Simulation summary

[HSE06] SnAlTa6 in Pm-3: density of states N(E) averaged over approximately EF ± 0.2 eV = 1.108 states/eV per atom
[PBEsol] BaHgPH in P4/nmm: bulk modulus B = 43 GPa